DFT results

B3LYP-D4/C-PCM run on the second transition state in the aqueous cleavage of the Ge-O bond of Ge(OH)F2-OSiH3 (a cluster model of SiGe's oxide) by HCl, 3 further explicit waters, etchant at 1 mol/L, its parts already together, associative path; at this point: Ge-O forms and H transfer finished: Ge-O distance (bond to the leaving group) = 1.793 Å, magnitude of the imaginary frequency = 42 cm-1, Ge-O distance (forming bond) = 3.400 Å, angle between the forming bond and the bond to the leaving group = 70 degrees
B3LYP-D4/C-PCM run on second intermediate in the aqueous cleavage of the Ge-O bond of Ge(OH)3-OSiH3 (a cluster model of SiGe's oxide) by H3PO4, 6 further explicit waters, etchant at 1 mol/L, associative path; at this point: adduct finished: Ge-O distance (bond to the leaving group) = 2.036 Å
B3LYP-D4/C-PCM run on intermediate IM2 in the attack of H3PO4 on Ge(OGeH3)(OH)2-OGeH3 (a molecular model of GeO2) leading to Ge–O cleavage in water, 3 further explicit waters, etchant at 1 mol/L, associative path; at this point: adduct finished: Ge-O distance (bond to the leaving group) = 1.963 Å